## chalcopyrite AGS (No. 122)
HSEsol results
highest phonon at Γ with LO-TO splitting: 404 cm⁻¹